HSE06 run on K₄SnPbSe₂Te₂ [No. 6] finished: mean Pb NN distance = 2.691 Å, mean Sn NN distance = 2.572 Å